At the PBEsol level, Sr replacing Ba in tetragonal BaLaMgO<sub>6</sub>Ru (space group No. 82) (1 in 4) (remark: not the ground state) shows a ΔE<sub>sub</sub> of -0.20 eV.

According to MACE-MPA-0+D3(BJ) (machine-learned potential), Zn replacing Bi in tetragonal Bi<sub>2</sub>O<sub>2</sub>Se (space group No. 139) (1 in 10) has a ΔE<sub>sub</sub> of 1.10 eV.

At the HISS level, a (100)-oriented film of AsCdCs (about 9 Å thick (on the ordered crystal's own axes), with Bi for the outermost As) shows an ionization potential of 3.10 eV.

According to HSE06+D3(BJ), monoclinic S<sub>2</sub>Ti (space group No. 12) has a calculated E<sub>g</sub> (direct) of 1.133 eV.

According to PET-OMat-S (machine-learned potential), RbTl2ClBr2 (space group Cm) has a transverse elastic wave velocity in the polycrystal of 1.175 km s⁻¹ and a Debye temperature from elastic constants of 115.6 K.

According to HSE06, orthorhombic AgScSrTe<sub>3</sub> (space group No. 63) has a threshold energy for strong absorption (10 per micrometer) of 2.206 eV, a reflectance (589 nm) of 32.52 %, a real refractive index (589 nm) of 3.617, an optical constant k at λ = 589 nm of 0.354, a real refractive index (193 nm) of 1.850 and an optical constant k at λ = 193 nm of 1.927.

At the PBEsol level, the (110) facet of tetragonal NOZr<sub>4</sub> (space group No. 109) (8.0 Å film) shows a density of states within about 0.2 eV of the Fermi energy of 1.199 states/eV per atom.

According to HSE06, the (11-20) facet of rhombohedral AuCoO<sub>2</sub> (space group No. 166) (10.0 Å film) (remark: doubtful: it includes the strain energy of another functional's geometry) has a γ<sub>surf</sub> of 1.11 J/m2.

According to PBEsol+DMFT, the (110) facet of tetragonal CuNiSc (space group No. 107) (6.8 Å film) has a calculated E<sub>gap</sub> of 0.00 eV.

At the PBEsol level, Li replacing Pd (site 2 of 2) in Ni3Ti-type Pd<sub>3</sub>Ti (1 in 36) shows a ΔE<sub>sub</sub> of 0.80 eV.

According to PBEsol, monoclinic B<sub>2</sub>K<sub>4</sub>LiNaP<sub>4</sub> (space group No. 8) has a speed of sound (longitudinal, polycrystalline) of 4.454 km s⁻¹, a transverse elastic wave velocity in the polycrystal of 2.356 km s⁻¹ and a Debye temperature from elastic constants of 267.9 K.

According to PET-OMat-S (machine-learned potential), Ga replacing Au (4-fold site) in tetragonal Au<sub>3</sub>Ba<sub>2</sub>PdZn<sub>4</sub> (space group No. 115) (1 in 12) has a ΔE<sub>sub</sub> of 0.60 eV.